Calculations on an O atom (in C9H21O3Ti; bonded to C and Ti; accepting an H bond from O; one of 2 alike) of the adsorbed product of the step O-H* + Ti(OiPr)4 → O-Ti(OiPr)3* + iPrOH on amorphous HfO2 with 6.7 OH groups/nm² (adsorbate coverage of 0.84 per nm²) with r²SCAN ΔSCF on r²SCAN+rVV10 geometries (remark: not checked against measurements; one small patch, and a learned potential made the glass; the product may have lower forms) yield an O 1s CLS relative to the O bonded to C and Ti in gas-phase titanium(IV) isopropoxide, Ti(OiPr)4 of -1.00 eV, an initial-state part of the O 1s shift (relative to O bonded to C and Ti in gaseous Ti(OiPr)4) of -0.10 eV and a final-state (screening) part of the O 1s shift (relative to O bonded to C and Ti in gaseous Ti(OiPr)4) of -0.90 eV.
Calculations on an O atom (in Cl2OV; bonded to V; accepting an H bond from O) of the adsorbed product of the step O-H* + VOCl3 → O-VOCl2* + HCl on hydroxylated α-Al2O3(0001) (15.3 bridging OH/nm²) (adsorbate coverage of 0.73 per nm²) with PBEsol ΔSCF on r²SCAN+rVV10 geometries (remark: not checked against measurements; the product may have lower forms; less sure, as electrons probably drifted into a level that the hole pulls down) yield an E_B(O 1s) − E_B(O 1s, O bonded to V in VOCl3 gas) of -3.52 eV.